* Cd3STe2 (space group P1, No. 1), point defect As_Te (site 1 of 4), on 1 of 8 sublattice sites: HSE06 theoretical energy gap between occupied and unoccupied states 0.000 eV